LAK on r2SCAN geometries gives an O vacancy (charge +1; the missing O was bonded to 2 Ga and 2 Zn; nearest metals Ga at 1.8 Å, Zn at 2.0 Å, Zn at 2.3 Å, Ga at 2.4 Å and Ga at 3.6 Å) in amorphous InGaZnO4 (cooled at 3 K/ps) (remark: not checked against measurements; a learned potential made the glass; this form is never the stable one in HSE06) a standard deviation of the full EPR spectrum due to In, Ga and H hyperfine splittings of 54.4 mT, a root-mean-square width of the entire electron spin resonance spectrum arising from indium, gallium and hydrogen hyperfine interactions (neglecting the nucleus that broadens it most) of 5.3 mT and a spin participation ratio (as a fraction of a cell of about 170 atoms) of 0.051.
r²SCAN gives an O vacancy (charge +1; the missing O was bonded to 4 Zn; nearest metals Zn at 1.8 Å, Zn at 1.9 Å, Zn at 2.4 Å, Zn at 3.0 Å and Zn at 3.1 Å) in amorphous Ga-Zn-O with Ga:Zn = 1:5 (remark: not checked against measurements; a learned potential made the glass; this form is never the stable one in HSE06) a standard deviation of the full EPR spectrum due to In, Ga and H hyperfine splittings of 0.4 mT, a root-mean-square width of the entire electron spin resonance spectrum arising from indium, gallium and hydrogen hyperfine interactions (neglecting the nucleus that broadens it most) of 0.4 mT and a spin participation ratio (as a fraction of a cell of about 150 atoms) of 0.062.
HSE06 on r2SCAN geometries predicts that an O vacancy (charge +1; the missing O was bonded to 3 Ga; nearest metals Ga at 1.9 Å, Ga at 2.3 Å, Ga at 2.9 Å, Ga at 3.2 Å and Ga at 3.5 Å) in amorphous Ga2O3 (remark: not checked against measurements; a learned potential made the glass; this form is never the stable one in HSE06) has a standard deviation of the full EPR spectrum due to In, Ga and H hyperfine splittings of 166.4 mT, a root-mean-square width of the entire electron spin resonance spectrum arising from indium, gallium and hydrogen hyperfine interactions (neglecting the nucleus that broadens it most) of 1.9 mT and a spin participation ratio (as a fraction of a cell of about 180 atoms) of 0.016.
LAK on r2SCAN geometries gives an O vacancy (charge +1; the missing O was bonded to 1 Ga and 2 Zn; nearest metals Ga at 1.6 Å, Zn at 1.9 Å, Zn at 1.9 Å, Zn at 3.4 Å and Zn at 3.5 Å) in amorphous Ga-Zn-O with Ga:Zn = 1:1 (remark: not checked against measurements; a learned potential made the glass; this form is never the stable one in HSE06) a standard deviation of the full EPR spectrum due to In, Ga and H hyperfine splittings of 26.0 mT, a root-mean-square width of the entire electron spin resonance spectrum arising from indium, gallium and hydrogen hyperfine interactions (neglecting the nucleus that broadens it most) of 4.9 mT and a spin participation ratio (as a fraction of a cell of about 160 atoms) of 0.073.
HSE06 on r2SCAN geometries predicts that interstitial H (charge 0; as a hydroxyl; nearest metals Ga at 2.4 Å, Zn at 2.5 Å, Ga at 2.6 Å, Zn at 2.7 Å and Zn at 2.8 Å) in amorphous Ga-Zn-O with Ga:Zn = 1:2 (remark: not checked against measurements; a learned potential made the glass; this form is never the stable one in HSE06) has a standard deviation of the full EPR spectrum due to In, Ga and H hyperfine splittings of 73.6 mT, a root-mean-square width of the entire electron spin resonance spectrum arising from indium, gallium and hydrogen hyperfine interactions (neglecting the nucleus that broadens it most) of 0.8 mT and a spin participation ratio (as a fraction of a cell of about 160 atoms) of 0.041.
r²SCAN gives an O vacancy holding one H (charge 0; as H on metal; the missing O was bonded to 2 Ga and 1 Zn; nearest metals Ga at 1.9 Å, Zn at 1.9 Å, Ga at 2.5 Å, Ga at 3.2 Å and In at 3.4 Å) in amorphous In-Ga-Zn oxide (In:Ga:Zn = 1:3:2) (remark: not checked against measurements; a learned potential made the glass; this form is never the stable one in HSE06) a standard deviation of the full EPR spectrum due to In, Ga and H hyperfine splittings of 211.3 mT, a root-mean-square width of the entire electron spin resonance spectrum arising from indium, gallium and hydrogen hyperfine interactions (neglecting the nucleus that broadens it most) of 43.1 mT and a spin participation ratio (as a fraction of a cell of about 170 atoms) of 0.051.
LAK on r2SCAN geometries gives an O vacancy (charge +1; the missing O was bonded to 1 Ga and 3 Zn; nearest metals Ga at 1.8 Å, Zn at 1.9 Å, Zn at 2.3 Å, Zn at 2.7 Å and Zn at 3.0 Å) in amorphous mixed oxide of indium, gallium and zinc in the atomic proportions 1:3:6 (remark: not checked against measurements; a learned potential made the glass; this form is never the stable one in HSE06) a standard deviation of the full EPR spectrum due to In, Ga and H hyperfine splittings of 43.8 mT, a root-mean-square width of the entire electron spin resonance spectrum arising from indium, gallium and hydrogen hyperfine interactions (neglecting the nucleus that broadens it most) of 6.6 mT and a spin participation ratio (as a fraction of a cell of about 150 atoms) of 0.061.
r²SCAN predicts that an O vacancy (charge +1; the missing O was bonded to 4 Zn; nearest metals Zn at 2.0 Å, Zn at 2.1 Å, Zn at 2.2 Å, Zn at 3.2 Å and Zn at 3.3 Å) in amorphous mixed oxide of indium, gallium and zinc in the atomic proportions 1:1:4 (remark: not checked against measurements; a learned potential made the glass; this form is never the stable one in HSE06) has a standard deviation of the full EPR spectrum due to In, Ga and H hyperfine splittings of 13.2 mT, a root-mean-square width of the entire electron spin resonance spectrum arising from indium, gallium and hydrogen hyperfine interactions (neglecting the nucleus that broadens it most) of 9.8 mT and a spin participation ratio (as a fraction of a cell of about 160 atoms) of 0.075.
LAK on r2SCAN geometries predicts that interstitial H (charge 0; as H on metal; nearest metals Zn at 1.7 Å, Zn at 1.8 Å, In at 2.3 Å, In at 2.7 Å and Zn at 3.5 Å) in amorphous In-Zn-O with In:Zn = 1:2 (remark: not checked against measurements; a learned potential made the glass; this form is never the stable one in HSE06) has a standard deviation of the full EPR spectrum due to In, Ga and H hyperfine splittings of 17.4 mT, a root-mean-square width of the entire electron spin resonance spectrum arising from indium, gallium and hydrogen hyperfine interactions (neglecting the nucleus that broadens it most) of 10.8 mT and a spin participation ratio (as a fraction of a cell of about 160 atoms) of 0.055.
LAK on r2SCAN geometries predicts that an O vacancy (charge +1; the missing O was bonded to 2 In and 2 Ga; nearest metals Ga at 1.8 Å, Ga at 1.9 Å, In at 2.2 Å, In at 2.4 Å and Ga at 3.5 Å) in amorphous mixed oxide of indium, gallium and zinc in the atomic proportions 3:2:1 (remark: not checked against measurements; a learned potential made the glass; this form is never the stable one in HSE06) has a standard deviation of the full EPR spectrum due to In, Ga and H hyperfine splittings of 37.1 mT, a root-mean-square width of the entire electron spin resonance spectrum arising from indium, gallium and hydrogen hyperfine interactions (neglecting the nucleus that broadens it most) of 22.0 mT and a spin participation ratio (as a fraction of a cell of about 170 atoms) of 0.054.
r²SCAN predicts that an O vacancy holding one H (charge 0; with one electron trapped on metals) in amorphous In-Zn-O with In:Zn = 2:1 (remark: not checked against measurements; a learned potential made the glass; such forms are almost never the stable ones; most sites may ionize in a larger cell; some sites aren't minima in HSE06) has an rms width of the whole ESR spectrum from In, Ga and H hyperfine splittings (mean of 4 sites) of 326.9 mT, a lowest root-mean-square width of the overall ESR hyperfine envelope from In, Ga and H nuclei among 4 sites of 242.0 mT, a largest overall EPR linewidth (standard deviation) from In, Ga and H hyperfine interactions across 4 sites of 458.9 mT and a site-to-site variability (1σ) of the overall EPR envelope width, taken as a standard deviation, from In, Ga and H hyperfine structure (4 sites) of 98.9 mT.
r²SCAN predicts that an O vacancy (charge +1; the missing O was bonded to 3 In and 1 Ga; nearest metals In at 1.9 Å, In at 2.1 Å, Ga at 2.2 Å, In at 2.7 Å and Ga at 3.3 Å) in amorphous In-Ga-O with In:Ga = 2:1 (remark: not checked against measurements; a learned potential made the glass; this form is never the stable one in HSE06) has a standard deviation of the full EPR spectrum due to In, Ga and H hyperfine splittings of 369.0 mT, a root-mean-square width of the entire electron spin resonance spectrum arising from indium, gallium and hydrogen hyperfine interactions (neglecting the nucleus that broadens it most) of 86.8 mT and a spin participation ratio (as a fraction of a cell of about 180 atoms) of 0.046.